Simulation summary

unpassivated MgO(100) surface, reaction Mg* + 2 HCl(g) + NH3(g) → Mg vacancy holding 2 H + MgCl2(NH3)(g) at a top Mg atom (originally bonded to 5 O), periodic surface cell, 1.41 nm² in area; rev-vdW-DF2//r2SCAN+rVV10 (remark: not checked against measurements); ΔE<sub>overall</sub> per atom removed: -0.16 eV
amorphous Al<sub>2</sub>O<sub>3</sub> surface with an F coverage of 7.2 nm⁻², reaction AlH* + 2 F* → Al vacancy + AlHF2(g) at a top Al atom (originally bonded to 2 O and 2 F), periodic surface cell, 1.11 nm² in area; rev-vdW-DF2//r2SCAN+rVV10 (remark: not checked against measurements; one patch of a glass that a learned potential made; the surface is metastable, as it has a lower form); energy to desorb the etch product: 2.59 eV
wurtzite Al0.67Sc0.33N with Ca on 2.08% of the cation sites and O on 2.08% of the anion sites, stress-free, one quasi-random Al31Sc16CaN47O cell, single domain; r2SCAN+rVV10 (remark: not checked against measurements); stress-form piezoelectric constant (e33): 2.70 C m⁻²; stress-form piezoelectric constant (e31): -0.75 C m⁻²; stress-form piezoelectric constant (e15): -0.25 C m⁻²; clamped-film piezoelectric coefficient e<sub>31</sub>,f: -2.61 C m⁻²
free-standing (110) slab of polar orthorhombic (Pca21) ZrO<sub>2</sub> with 12 cation layers, without surface passivation, polar axis along [001]; r2SCAN+rVV10 (remark: not checked against measurements); effective coordination number in cation layer 1 from the surface, averaged over both faces: 5.2; effective coordination number in cation layer 2 from the surface, averaged over both faces: 6.6; effective coordination number in cation layer 3 from the surface, averaged over both faces: 6.8; effective coordination number in cation layer 4 from the surface, averaged over both faces: 6.8; effective coordination number in cation layer 5 from the surface, averaged over both faces: 6.8; effective coordination number in cation layer 6 from the surface, averaged over both faces: 6.8
reduced-density amorphous InGaZnO<sub>4</sub> (ρ = 5.53 g cm⁻³), Zn atom (bonded to 4 O; 2.66 Å from the defect) at an O vacancy (charge +2; the missing O was bonded to 1 In and 3 Zn; nearest metals Zn at 2.1 Å, In at 2.2 Å, Zn at 2.7 Å, Zn at 2.8 Å and Ga at 3.3 Å); LAK on r2SCAN geometries (remark: such values missed their lab check; a learned potential made the glass); ⁶⁷Zn NQCC (C_Q): 32.7 MHz
amorphous In-Ga-Zn oxide (In:Ga:Zn = 2:1:1), interstitial H (charge 0; with a neutral H atom or a hole on O); LAK on r2SCAN geometries (remark: not checked against measurements; a learned potential made the glass; such forms are almost never the stable ones; some sites ionize in HSE06); average overall EPR linewidth (standard deviation) from In, Ga and H hyperfine interactions for 5 sites: 26.7 mT; minimum standard deviation of the full EPR spectrum due to In, Ga and H hyperfine coupling among 5 sites: 17.4 mT; greatest overall electron spin resonance rms line width due to In, Ga and H hyperfine structure among 5 sites: 54.8 mT; 1σ spread among 5 sites in the standard deviation of the whole electron spin resonance pattern due to indium, gallium and hydrogen hyperfine splittings: 15.9 mT
O on Se's site beside a vacancy of Se in the same plane in free-standing monolayer 2H-WSe2; HSE06 hybrid DFT (remark: such values missed their lab check); ε(0/−) − E<sub>v</sub>: 1.65 eV; E<sub>c</sub> − ε(0/−): 0.42 eV; (0/-1) transition level referenced to vacuum: -3.82 eV
symmetric Σ29 (423) [11-2] tilt boundary in fcc silver; RPBE (remark: the same calculation in r2SCAN missed its lab check); GB energy: 0.420 J/m²
4H-SiC, Au<sub>C</sub>, at the 2b Wyckoff position with 4 Si nearest neighbours, average distance 1.88 Å; r2SCAN with HSE06 band edges (remark: spin-orbit coupling matters here, and is left out; less sure for a partly filled d or f shell; an unsure finite-size correction; the host's gap may be too narrow); ε(3+/2+) − E<sub>v</sub>: 1.19 eV; E<sub>c</sub> − ε(3+/2+): 1.95 eV
In-Ga-Zn oxide (amorphous, 4:2:3 metal atomic ratio), Ga atom (bonded to 4 O at 1.84 to 1.96 Å), melt-quench model no. 5, without defects; r2SCAN meta-GGA (remark: such values missed their lab check; a learned potential made the glass); ⁷¹Ga NMR quadrupolar coupling parameter C_Q: 14.4 MHz; quadrupolar asymmetry: 0.21
a free-standing (10-10) film of 7 cation layers cut from wurtzite (P63mc) AlN, bare; one-shot HSE06 on r2SCAN+rVV10 orbitals and geometries (remark: not checked against measurements); surface energy (mean of both faces): 2.37 J/m²; E<sub>rel</sub> (ref. bulk WZ, P63mc): 325.0 meV per cation
one Rh ad-atom on Rh(111) covered by 1.0 ML of pseudomorphic Ru; RPBE (remark: not checked against measurements; the added element's arrangement is assumed); adatom migration barrier for hopping in the most favorable direction: 0.354 eV
CH<sub>3</sub>CC(ads) → CH<sub>2</sub>CC(ads) + H(ads) on the Ru(10-11) surface; RPBE//rev-vdW-DF2; activation barrier relative to the adsorbed reactant: 0.86 eV
polar orthorhombic (Pca21) HfO2 with Si on 6.25% of the cation sites, (001) film at +1% biaxial strain, one quasi-random Hf30Si2O64 cell; r2SCAN+rVV10 (remark: the polar phase is strongly distorted); cell volume normalized per cation site: 33.49 Å^3; mean polar displacement of the anions from their fluorite sites: 0.187 Å; average in-plane normal stress, (σ<sub>1</sub> + σ<sub>2</sub>)/2, tension positive: 3.6 GPa
free-standing (100) slab of polar orthorhombic (Pca21) HfO<sub>2</sub> with 6 cation layers, clean slab at +3% equibiaxial strain, polar axis along [001]; r2SCAN+rVV10 (remark: the same calculation in HSE06 missed its lab check; it may have no barrier to the lower form; only metastable; the k-mesh can miss a band edge); mean bulk-based ionization potential (IP) of the top and bottom surfaces: 7.74 eV
gas-phase reaction SiF3(NEtMe) → SiF2(NEtMe) + F; CCSD(T)//PBE0-D3(BJ); BDE_298: 682.8 kJ mol⁻¹
AlN:Y (16.7 cat%), layered hexagonal structure with the layers fixed flat, no applied stress, one SQS realization with cell contents Al<sub>40</sub>Y<sub>8</sub>N<sub>48</sub>; DFT (PBEsol) (remark: the same calculation in HSE06 missed its lab check); calculated bandgap (counting any defect levels): 2.10 eV
ordered Sc<sub>0.125</sub>Al<sub>0.875</sub>N (space group #8), As<sub>i</sub>, alloy with an ordered atomic arrangement; r2SCAN meta-GGA; shortest As–N bond length, q = +5: 1.79 Å; shortest As–N bond length, q = +3: 1.83 Å; shortest As–N bond length, q = +1: 1.75 Å; shortest As–N bond length, q = 0: 1.81 Å; shortest As–N bond length, q = -1: 1.91 Å
gaseous TeH(OSiMe3), name: hydrido(trimethylsiloxo)tellurium; ωB97M-V without VV10//ωB97X-D3(BJ) (remark: not checked against measurements); electronic contribution to the mean static polarizability: 15.7 Å^3
adsorbed CH<sub>2</sub>NCH<sub>2</sub> on Ni/Si-terminated NiSi(111); RPBE//rev-vdW-DF2 (remark: the same calculation in rev-vdW-DF2 missed its lab check); formation energy referenced to gas-phase CH<sub>4</sub>, NH<sub>3</sub> and H<sub>2</sub>: 2.30 eV
amorphous SiO2 between TiN(001) electrodes with 1.7 more O per nm², Ti atom (bonded to 1 O at 2.00 Å and 5 N at 2.08 to 2.28 Å; in the electrode's outer plane) in a stack; r2SCAN ΔSCF (remark: atoms' shifts narrowly missed their lab check; one small model of the interface); Ti 2p3/2 CEBE (zero at E<sub>F</sub>, scale calibrated to one measured line): 455.88 eV; Ti 2p core-level shift (CLS) with respect to the mean line inside the electrode: 0.79 eV
amorphous Ga-Zn oxide (Ga:Zn = 1:1), O atom (bonded to 1 Ga and 3 Zn; 3.53 Å from the defect) at interstitial H (charge -1; as a hydroxyl; nearest metals Ga at 2.4 Å, Zn at 2.4 Å, Zn at 2.7 Å, Zn at 3.1 Å and Zn at 3.2 Å); r2SCAN meta-GGA (remark: not checked against measurements; a learned potential made the glass; metals trap two of the electrons, and in HSE06 such forms are almost never as stable as charge +1; includes a lasting rearrangement of the glass; without the cell's charged background, about 0.2 eV higher per unit of positive charge; with the core hole its sign may differ); initial-state chemical shift of the O 1s binding energy from its mean in the defect-free film: -0.49 eV; O 1s BE shift (initial state only, same atom, defective minus pristine): -0.12 eV
zinc-blende CdS (space group F-43m), interstitial Mg; HSE06 + a hydrogenic model with r2SCAN's band mass (remark: a lower state may be missing; this method missed its lab check); ε(2+/+) − E<sub>v</sub>: 2.00 eV; E<sub>c</sub> − ε(2+/+): 0.11 eV; ε(+/0) − E<sub>v</sub>: 2.08 eV; E<sub>c</sub> − ε(+/0): 0.03 eV
amorphous ternary oxide containing indium and zinc in a mole ratio of 1 to 1, O atom (bonded to 2 In and 2 Zn; 3.75 Å from the defect) at an O vacancy holding two H (charge +2; as one H on metal and a hydroxyl; the missing O was bonded to 4 In; nearest metals In at 1.9 Å, In at 2.2 Å, In at 2.3 Å, In at 2.3 Å and Zn at 3.5 Å); HSE06 on r2SCAN geometries (remark: such values missed their lab check; a learned potential made the glass); electric quadrupole coupling constant C_Q of the O-17 nucleus: 3.68 MHz
amorphous ternary oxide containing indium and gallium in a mole ratio of 1 to 5, Ga atom (bonded to 5 O; 3.27 Å from the defect) at interstitial H (charge -1; as H on metal; nearest metals Ga at 1.6 Å, Ga at 2.6 Å, Ga at 3.1 Å, Ga at 3.2 Å and Ga at 3.3 Å); r2SCAN meta-GGA (remark: not checked against measurements; a learned potential made the glass; usually not the lowest form at this charge; without the cell's charged background, about 0.2 eV higher per unit of positive charge; with the core hole its sign may differ); initial-state chemical shift of the Ga 1s binding energy from its mean in the defect-free film: -0.51 eV; Ga 1s BE shift (initial state only, same atom, defective minus pristine): 0.02 eV
amorphous HfO2 on amorphous InGaZn4O7, Zn atom (bonded to 5 O at 2.04 to 2.17 Å; 1.7 Å into the amorphous HfO2 from the interface) in a stack; r2SCAN ΔSCF on HSE06 geometries (remark: atoms' shifts narrowly missed their lab check; one small model of the interface; includes this model's interface dipole); E<sub>B</sub> − ⟨E<sub>B</sub>⟩ for Zn 2p (average taken inside the amorphous InGaZn<sub>4</sub>O<sub>7</sub>): -0.15 eV
wurtzite GaN (space group #186), Be<sub>Ga</sub>, 1E20 defects/cc, defect charge -1, free-carrier scattering off; HSE06 (partly with r2SCAN force constants) + T-matrix and Boltzmann transport (remark: the same calculation in r2SCAN missed its lab check on dopants that give free carriers; the defect's scattering is probably a little low); phonon thermal conductivity normal to the c-axis at 300 K: 164 W/m-K; lattice thermal conductivity along the c axis at 300 K: 157 W/m-K
amorphous Si<sub>3</sub>N<sub>4</sub> film surface with NH<sub>2</sub> and NH site densities of 4.3 and 4.3 nm⁻², respectively, reaction FC6H4NH2 → C6H5FN* + H* (by N-H scission, opening one of the surface's Si-N bonds), 1.16 nm² of surface per supercell; optB88-vdW//r2SCAN+rVV10 (remark: r2SCAN+rVV10 missed its lab check on barriers; a lower path may exist; its edge-sharing tetrahedra may be unusually reactive; one patch of a glass that a learned potential made; the slab has a lower form); apparent activation energy relative to the separated reactants: 0.59 eV
adsorbate-free Cu(111), Sn atom (bonded to 3 Cu of the surface) of reacted SnI4 (split into I2Sn (on Cu) and 2 × I (on Cu)), adsorbed at an areal density of 1.14/nm²; RPBE ΔSCF on r2SCAN+rVV10 geometries (remark: not checked against measurements; other products may be lower); Sn 3d5/2 binding energy shift relative to Sn bonded to 4 I in gas-phase SnI<sub>4</sub>, with the work function of the adsorbate-free surface added: -3.35 eV
SiOCH model surface of methylated a-SiO<sub>2</sub> (2.8 Si-CH<sub>3</sub>/nm², 1.4 OH/nm²), reaction O-H* + Ru(dmpd)2 → O-Ru(dmpd)* + Hdmpd (Ru(dmpd)2 = bis(2,4-dimethylpentadienyl)ruthenium) at a full inhibitor layer of (dimethylamino)trimethylsilane (bound by SiMe3(NMe2) + H* → SiC3H9* + C2H7N; 0.7 per nm²), 1.45 nm² surface unit cell, gas-phase pressure of 10 Pa; transition-state theory on r2SCAN+rVV10 (remark: not checked against measurements; one patch of a glass that a learned potential made; the slab may have a lower form; with estimated vibrations); Arrhenius activation energy of the surface reaction starting from the adsorbed state at 250 °C: 1.53 eV; base-10 logarithm of the Arrhenius A factor for reaction from the adsorbed precursor state in s⁻¹ at 250 °C: 13.9; log10 of the rate constant from the adsorbed state in s⁻¹ at 250 °C: -0.8; log10 of the rate constant of the reverse reaction in s⁻¹ at 250 °C: 7.7; Arrhenius activation energy for product desorption into the gas phase at 250 °C: 0.90 eV; log10(ν<sub>des</sub> / s⁻¹) of the gaseous product at 250 °C: 19.9
gaseous HtBu-amd, name: N,N'-di-tert-butylacetamidine; r2SCAN-D4//ωB97X-D3(BJ) (remark: this method's mean absolute error is over its lab check's limit); ionisation energy (vertical): 7.57 eV
hydroxylated β-Ga2O3(010), with 5.8 terminal OH and 5.8 bridging OH per nm², reaction O-H* + TiCl4 → O-TiCl3* + HCl (first ligand exchange), 1.37 nm² cell; r2SCAN+rVV10 (remark: not checked against measurements); ΔE<sub>ads</sub> before reaction (negative if bound): -1.85 eV; overall reaction energy at the best site found, separated reactants to separated products: -1.41 eV